Relaxed structures from a DFT study of interstitial C near the interface of Al2O3 on 4H-SiC(0001)

They can include metastable forms and reference structures, such as a clean host or a free molecule. Learned potentials proposed many of the starting structures, and made any amorphous part.

A periodic cell (Al100C151H8O162Si150, charge +1, net moment 1 μB), relaxed in HSE06:
571
Lattice="10.6706 11.0892 0 -11.5242 11.0892 0 0.2194 0.2714 24.2736" pbc="T T T"
C -3.359 11.876 0.128
C 7.739 11.876 0.127
C -0.782 3.072 0.228
C -3.794 3.737 0.218
C -4.622 6.647 0.231
C 0.426 8.199 0.212
C -5.521 9.618 0.188
C 5.576 9.617 0.188
C -1.209 14.162 0.222
C -4.22 14.827 0.216
C -7.254 15.518 0.184
C 3.845 15.518 0.183
C -5.047 17.735 0.228
C 0 19.286 0.214
C 0.045 0.079 0.293
C -7.678 7.508 0.28
C 3.42 7.508 0.28
C -2.429 8.903 0.257
C -8.521 10.469 0.278
C 2.578 10.47 0.275
C -0.381 11.169 0.292
C -6.361 12.597 0.324
C 4.738 12.597 0.323
C -2.856 19.988 0.253
C 2.202 2.327 0.381
C 1.28 5.226 0.371
C -1.647 5.969 0.433
C 1.778 13.416 0.375
C 0.855 16.314 0.367
C -2.074 17.057 0.43
Si -2.501 2.511 0.796
Si -6.368 6.182 0.772
Si 4.729 6.183 0.772
Si -4.213 8.392 0.798
Si 6.884 8.391 0.797
Si -5.05 11.344 0.811
Si 6.048 11.344 0.81
Si -2.927 13.6 0.795
Si -5.926 14.35 0.849
Si 5.171 14.35 0.849
Si 0.447 1.829 0.889
Si -3.376 5.439 0.909
Si 1.694 7.006 0.87
Si -7.186 9.201 0.907
Si 3.911 9.201 0.908
Si -10.234 9.889 0.888
Si 0.864 9.889 0.887
Si -2.107 10.671 0.86
Si 8.989 10.669 0.857
Si 0.023 12.919 0.884
Si -3.802 16.528 0.908
Si 1.268 18.093 0.87
Si 2.624 4.046 1.01
Si -1.194 7.69 0.993
Si -8.045 12.151 0.991
Si 3.054 12.151 0.988
Si 2.2 15.134 1.005
Si -1.62 18.778 0.992
Si -0.401 4.731 1.059
Si -0.826 15.819 1.054
C -2.504 2.513 2.729
C -6.368 6.218 2.709
C 4.729 6.217 2.711
C -4.198 8.43 2.717
C 6.899 8.429 2.718
C -5.062 11.378 2.729
C 6.036 11.377 2.73
C -2.931 13.603 2.727
C 0.483 1.795 2.783
C -3.371 5.462 2.794
C 1.743 6.958 2.778
C -1.223 7.698 2.847
C -7.214 9.198 2.781
C 3.883 9.197 2.782
C -10.19 9.917 2.78
C 0.908 9.916 2.778
C -2.082 10.659 2.757
C 9.015 10.658 2.757
C -8.059 12.14 2.834
C 3.039 12.139 2.831
C 0.057 12.884 2.779
C -5.928 14.351 2.754
C 5.17 14.35 2.754
C -3.799 16.552 2.793
C 1.317 18.048 2.776
C -1.65 18.787 2.847
C 2.61 4.018 2.855
C -0.386 4.732 2.89
C 2.185 15.106 2.85
C -0.812 15.821 2.885
Si -1.236 1.294 3.395
Si -2.108 4.226 3.435
Si -5.085 4.989 3.389
Si 3.041 5.752 3.419
Si -2.944 7.196 3.409
Si -5.918 7.94 3.359
Si 5.179 7.94 3.359
Si -8.916 8.684 3.41
Si 2.179 8.683 3.411
Si -0.805 9.433 3.418
Si -3.788 10.154 3.379
Si 7.31 10.153 3.379
Si -6.76 10.903 3.416
Si 4.338 10.903 3.414
Si -9.775 11.639 3.421
Si 1.323 11.638 3.417
Si -1.661 12.383 3.392
Si -4.638 13.109 3.365
Si 6.46 13.109 3.366
Si -7.618 13.87 3.437
Si 3.481 13.87 3.434
Si -2.534 15.315 3.431
Si -5.513 16.077 3.389
Si 2.615 16.84 3.415
Si -3.371 18.284 3.408
Si -1.231 20.522 3.418
Si 0.903 3.502 3.465
Si 0.054 6.47 3.463
Si 0.478 14.591 3.459
Si -0.371 17.559 3.459
C -1.231 1.294 5.298
C 0.909 3.503 5.34
C -2.094 4.237 5.321
C 3.043 5.737 5.315
C 0.054 6.465 5.339
C -2.942 7.204 5.301
C -5.923 7.943 5.27
C 5.175 7.942 5.274
C -8.912 8.682 5.303
C 2.184 8.68 5.304
C -0.802 9.433 5.306
C -3.791 10.156 5.279
C 7.307 10.154 5.283
C -6.774 10.901 5.302
C 4.324 10.9 5.301
C -9.768 11.64 5.309
C 1.33 11.637 5.305
C -1.657 12.384 5.293
C -4.646 13.113 5.274
C 6.453 13.113 5.275
C -7.625 13.861 5.32
C 3.474 13.86 5.316
C 0.484 14.591 5.333
C -2.521 15.328 5.318
C -5.507 16.08 5.29
C 5.591 16.079 5.288
C 2.616 16.825 5.307
C -0.371 17.554 5.334
C -3.369 18.293 5.302
C -1.228 20.522 5.307
Si 0.477 1.777 5.939
Si 2.618 4.006 5.939
Si -0.381 4.736 5.946
Si -3.371 5.48 5.924
Si -6.347 6.225 5.921
Si 4.751 6.225 5.926
Si 1.76 6.959 5.945
Si -1.235 7.705 5.928
Si -4.222 8.436 5.917
Si 6.876 8.434 5.916
Si -7.201 9.174 5.919
Si 3.893 9.173 5.916
Si 0.905 9.912 5.928
Si -2.089 10.659 5.917
Si 9.01 10.658 5.917
Si -5.067 11.388 5.912
Si 6.03 11.39 5.909
Si -8.057 12.132 5.926
Si 3.04 12.133 5.922
Si 0.052 12.865 5.932
Si -2.948 13.603 5.921
Si 8.15 13.605 5.927
Si -5.914 14.352 5.918
Si 5.185 14.354 5.917
Si 2.193 15.095 5.932
Si -0.805 15.824 5.937
Si -3.798 16.569 5.92
Si 1.338 18.048 5.937
Si -1.658 18.793 5.921
Si 0.482 21.003 5.929
C 0.482 1.776 7.824
C 2.619 4.003 7.827
C -0.379 4.735 7.829
C -3.359 5.487 7.806
C 4.755 6.225 7.825
C 1.76 6.95 7.83
C -1.232 7.708 7.806
C -4.224 8.437 7.805
C 6.874 8.434 7.817
C -7.207 9.176 7.815
C 3.885 9.174 7.813
C 0.909 9.905 7.813
C -2.091 10.661 7.803
C 9.008 10.658 7.808
C -5.077 11.385 7.8
C 6.021 11.387 7.797
C -8.057 12.135 7.811
C 3.039 12.135 7.806
C 0.057 12.863 7.814
C -2.951 13.605 7.808
C 8.147 13.605 7.818
C -5.91 14.358 7.808
C 5.189 14.358 7.806
C 2.195 15.09 7.817
C -0.8 15.822 7.818
C -3.785 16.575 7.809
C 4.326 17.314 7.811
C 1.339 18.039 7.819
C -1.654 18.794 7.802
C 0.486 20.997 7.815
Si -0.814 3.002 8.438
Si -1.657 5.99 8.445
Si 0.473 8.18 8.45
Si -2.52 8.935 8.438
Si 5.588 9.668 8.436
Si 2.607 10.419 8.444
Si -0.375 11.133 8.431
Si -3.384 11.878 8.438
Si 7.714 11.878 8.44
Si -6.345 12.629 8.424
Si 4.75 12.633 8.421
Si -9.329 13.366 8.449
Si 1.766 13.367 8.444
Si -1.239 14.086 8.422
Si -4.206 14.861 8.446
Si -7.194 15.583 8.439
Si 3.905 15.587 8.435
Si 0.913 16.314 8.445
Si -2.074 17.071 8.43
Si 3.043 18.54 8.448
Si 0.059 19.268 8.438
Si -2.935 20.02 8.427
Si -0.799 22.223 8.434
Si 1.33 5.224 8.46
Si -4.634 6.711 8.452
Si 3.463 7.45 8.451
Si -5.5 9.662 8.456
Si -8.482 10.416 8.45
Si 6.89 14.868 8.455
Si -5.057 17.793 8.455
C -0.829 2.987 10.318
C -1.637 6.009 10.317
C -4.628 6.707 10.336
C 3.455 7.444 10.349
C 0.483 8.169 10.344
C -2.526 8.946 10.317
C 5.569 9.659 10.346
C 2.604 10.436 10.348
C -0.372 11.122 10.314
C -3.41 11.875 10.338
C 7.688 11.864 10.341
C -6.344 12.646 10.299
C 4.749 12.646 10.295
C -1.254 14.07 10.295
C -7.189 15.579 10.336
C 3.907 15.58 10.329
C 0.916 16.299 10.345
C -2.049 17.082 10.301
C 3.034 18.534 10.344
C 0.07 19.256 10.326
C -2.931 20.019 10.327
C -0.799 22.207 10.321
C 1.329 5.207 10.367
C -5.514 9.655 10.361
C -8.485 10.432 10.36
C -9.325 13.373 10.363
C 1.769 13.375 10.359
C -4.194 14.886 10.361
C 6.902 14.89 10.372
C -5.039 17.782 10.384
Si 0.473 1.767 10.902
Si 2.627 4.008 10.948
Si -0.411 4.729 10.94
Si 4.751 6.216 10.944
Si 6.883 8.443 10.876
Si -7.221 9.165 10.949
Si 3.85 9.171 10.944
Si 0.9 9.89 10.947
Si -2.101 10.665 10.909
Si 9.002 10.66 10.912
Si 0.042 12.854 10.895
Si -2.964 13.591 10.894
Si 8.126 13.592 10.902
Si -5.892 14.357 10.915
Si 5.202 14.363 10.914
Si 2.205 15.099 10.942
Si -0.807 15.799 10.909
Si 4.343 17.312 10.938
Si -1.631 18.79 10.943
Si 0.484 20.974 10.941
Si -3.307 5.551 11.035
Si 1.745 6.923 10.966
Si -1.242 7.733 10.962
Si -4.223 8.425 10.993
Si -5.124 11.379 10.98
Si 5.965 11.388 10.975
Si -8.03 12.165 10.965
Si 3.061 12.166 10.96
Si -3.695 16.599 11.025
Si 1.336 18.011 10.957
H 0.489 1.71 12.377
H 4.73 6.205 12.437
H 0.036 12.824 12.375
H 4.314 17.288 12.428
O -0.516 4.662 12.523
O -2.023 10.773 12.543
O -0.883 15.704 12.486
O 2.797 4.034 12.629
O 1.826 6.881 12.628
O -1.355 7.925 12.614
O -4.191 8.295 12.591
O -7.363 9.249 12.606
O 3.699 9.267 12.591
O 0.873 9.703 12.591
O 9.041 10.682 12.554
O -5.363 11.411 12.606
O 5.722 11.376 12.598
O -7.876 12.27 12.644
O 3.21 12.264 12.639
O 8.005 13.511 12.563
O -3.081 13.556 12.564
O -5.883 14.308 12.591
O 5.196 14.296 12.584
O 2.353 15.124 12.623
O 1.413 17.971 12.62
O -1.666 18.923 12.597
O 0.453 20.776 12.586
O -3.093 5.726 12.661
O -3.405 16.669 12.666
C 6.901 8.229 12.823
Al -6.863 10.826 13.47
Al 4.202 10.834 13.468
Al -7.47 14.029 13.546
Al -2.982 7.447 13.55
O 6.122 8.554 13.631
Al 3.609 14.038 13.553
Al -2.179 15.287 13.61
Al -1.718 4.111 13.672
Al 1.989 8.507 13.667
Al -0.955 9.485 13.682
Al 9.124 12.136 13.744
Al -1.962 12.206 13.745
Al 1.63 19.592 13.661
Al -1.303 20.517 13.665
Al -4.602 13.495 13.777
Al 6.479 13.495 13.774
Al -2.824 18.088 13.849
Al 2.538 5.433 13.934
Al 2.089 16.524 13.932
O -0.772 2.612 14.134
O -1.244 13.806 14.195
O 10.451 11.108 14.403
O -0.636 11.176 14.409
O -3.339 3.794 14.586
O -2.409 8.937 14.614
O -8.356 10.154 14.597
O 2.707 10.154 14.599
O 7.518 12.117 14.599
O -3.569 12.157 14.605
O 4.741 13.124 14.645
O -3.756 14.912 14.626
O 3.94 4.42 14.731
O 2.857 7.095 14.724
O -6.351 13.115 14.651
O 3.471 15.505 14.729
O -1.717 16.766 14.731
O 2.442 18.186 14.72
O -2.633 19.779 14.655
O 0.461 8.824 14.772
O 0.11 19.935 14.782
Al -10.03 11.006 14.89
Al 1.069 11.061 14.886
O -9.526 12.724 14.909
O 1.578 12.776 14.886
O 1.27 4.537 14.965
O 0.774 15.672 14.964
Al 0.7 2.782 15.067
O -1.317 5.227 15.057
Al 0.27 13.912 15.072
O -3.449 6.837 15.235
O -5.968 10.538 15.16
O 5.082 10.601 15.192
O -3.969 17.852 15.304
Al -3.129 5.158 15.724
Al -4.401 11.203 15.778
Al 6.67 11.227 15.806
Al -3.864 16.187 15.841
Al -0.37 16.67 15.931
Al 0.148 5.486 15.986
Al -7.284 9.639 16.084
Al 3.789 9.65 16.091
Al -2.945 8.4 16.219
Al -6.779 12.453 16.224
Al 4.32 12.452 16.221
Al -3.4 19.44 16.232
Al -7.136 15.471 16.428
Al 4.002 15.484 16.411
Al 2.824 7.18 16.482
Al 2.4 18.27 16.477
O -0.158 2.399 16.642
O 0.96 6.907 16.607
Al 0.361 8.636 16.596
O -10.547 10.671 16.643
O 0.565 10.688 16.631
O -0.567 13.488 16.649
O 0.527 18.017 16.603
Al -0.064 19.735 16.615
O -6.572 8.031 16.82
O 4.512 8.03 16.833
O 2.288 8.897 16.85
O -5.317 15.459 16.795
O 5.792 15.48 16.756
O -8.792 8.901 16.859
O -3.731 10.029 16.891
O 7.362 10.001 16.857
O -5.127 12.473 16.901
O 5.972 12.493 16.913
O -7.645 11.142 17.041
O 3.431 11.152 17.052
O -7.472 13.854 17.135
O 3.62 13.859 17.116
O -2.552 16.199 17.144
O -1.395 8.476 17.157
O -1.842 19.501 17.187
O -2.209 5.083 17.318
O 3.236 5.542 17.268
O 2.812 16.64 17.25
Al 0.211 0.957 17.582
O 0.346 4.712 17.643
Al -0.208 12.042 17.576
O -0.103 15.834 17.598
O -3.81 7.462 17.709
Al 6.409 14.062 17.707
Al -1.47 14.668 17.746
O -4.241 18.52 17.725
Al -1.066 3.58 17.76
Al -4.703 13.987 17.762
Al -9.194 10.448 17.872
Al 1.892 10.447 17.883
O 8.091 13.743 18.108
O -3.002 13.783 18.106
Al -5.472 7.799 18.201
Al 5.622 7.795 18.212
Al -2.817 17.587 18.297
Al 1.874 5.166 18.43
Al -2.466 6.489 18.364
O -9.699 12.187 18.391
O 1.392 12.189 18.407
Al 1.436 16.263 18.389
O 9.618 11.231 18.533
O -1.469 11.252 18.54
O 0.577 9.079 18.638
Al -8.254 13.186 18.573
Al 2.845 13.192 18.552
O 0.147 20.162 18.63
Al -3.962 10.33 18.681
Al 7.143 10.316 18.673
O -5.548 9.501 18.887
O 5.553 9.5 18.876
Al -1.202 9.067 18.988
Al -1.626 20.149 19.006
O -0.464 2.608 19.231
O 2.374 3.547 19.201
O -0.894 13.725 19.236
O 1.937 14.645 19.171
O -1.283 7.243 19.424
O -8.405 9.997 19.358
O 2.703 9.99 19.355
Al -2.38 12.577 19.408
Al 8.706 12.558 19.406
O -5.385 14.561 19.382
O 5.722 14.564 19.369
O -1.682 18.318 19.425
O -5.739 6.476 19.515
O 5.369 6.467 19.517
O -4.149 11.929 19.526
O 6.947 11.897 19.544
O -6.929 12.283 19.491
O 4.166 12.285 19.485
O -2.908 9.311 19.616
O 8.184 9.287 19.61
O 1.691 6.434 19.689
Al -6.792 10.47 19.682
Al 4.312 10.477 19.674
O -3.352 16.568 19.672
O 1.265 17.521 19.673
O -2.972 5.521 19.766
Al 1.782 8.422 19.848
Al 1.35 19.507 19.843
Al -5.017 16.227 19.933
Al -4.63 5.131 19.952
Al 1.008 2.833 20.12
Al 0.592 13.923 20.108
Al -5.646 13.163 20.493
Al 5.469 13.157 20.465
O -7.728 8.127 20.619
O 3.379 8.12 20.617
Al -1.674 6.294 20.929
Al -2.089 17.361 20.906
O -0.894 9.707 20.965
O -1.329 20.789 20.953
Al -6.673 6.894 21.063
Al 4.43 6.886 21.066
O -10.018 12.456 21.058
O 1.083 12.461 21.058
O 0.678 4.178 21.196
O -1.916 12.259 21.208
O 9.182 12.25 21.206
O 0.264 15.263 21.193
Al 1.5 5.814 21.434
Al -2.585 9.193 21.417
Al 8.509 9.177 21.412
O -6.594 10.325 21.445
O 4.511 10.321 21.439
Al 1.082 16.895 21.421
O 1.368 9.083 21.53
Al 10.714 11.35 21.503
Al -0.38 11.361 21.504
O 0.931 20.174 21.528
O 3.421 5.471 21.611
O -7.122 13.646 21.625
O 3.984 13.649 21.615
O 2.996 16.562 21.606
O -0.08 6.844 21.738
O -2.821 7.404 21.715
O -0.501 17.921 21.734
O -3.244 18.47 21.685
O -4.653 5.152 21.787
O -4.334 13.429 21.799
O 6.769 13.43 21.79
O -5.043 16.246 21.762
O -5.373 7.877 21.861
O 5.731 7.872 21.861
O -1.854 4.696 22.017
Al -8.079 9.328 22.05
Al 3.028 9.328 22.047
O -3.839 10.364 21.968
O 7.265 10.353 21.973
O -2.274 15.775 22
Al -8.559 12.529 22.147
Al 2.551 12.532 22.14
Al -3.275 12.033 22.387
Al 7.822 12.03 22.383
Al -3.444 3.959 22.524
Al -0.012 8.529 22.535
Al -5.354 9.595 22.496
Al 5.747 9.591 22.496
Al -3.861 15.046 22.523
Al -0.437 19.597 22.538
Al -4.215 6.788 22.577
Al -7.605 15.155 22.634
Al 3.506 15.157 22.628
Al -4.631 17.874 22.572
Al -0.261 4.215 22.742
Al -0.679 15.302 22.735
O 2.759 10.961 23.048
O -7.568 8.058 23.144
O 3.536 8.059 23.143
O -1.744 9.144 23.132
O -8.347 10.96 23.052
O -2.174 20.209 23.127
O 2.595 2.815 23.2
O 1.225 5.261 23.231
O -11.15 11.426 23.153
O -0.045 11.428 23.153
O 2.18 13.904 23.196
O 0.803 16.348 23.228
H -6.169 12.863 23.505
H 4.932 12.863 23.503
H -1.375 6.287 23.619
H -1.804 17.375 23.615
